Simulation summary

We ran DFT-HSE06 on orthorhombic Pt3Ni7 (space group Pmm2) and found that its computed E_g is 0.00 eV.